r2SCAN+rVV10 run on Zn₃NiTe₅ (No. 36) finished: crystallographic density Dx = 6.33 g/cc, E_compound − E_competing phases = 193 meV atom⁻¹, cohesion energy = 2.74 eV atom⁻¹, D(EF) = 0.38 per eV per atom